Calculated properties

Crystal	System	Method	Remark	C_Q(¹⁷O) [MHz]
a-InGaZnO4 (cooling rate 270 K/ps)	O atom (bonded to 1 In, 1 Ga and 1 Zn at 1.79 to 2.07 Å), quenched, defect-free, sample ID 1	HSE06 on r2SCAN geometries	such values missed their lab check; a learned potential made the glass	5.15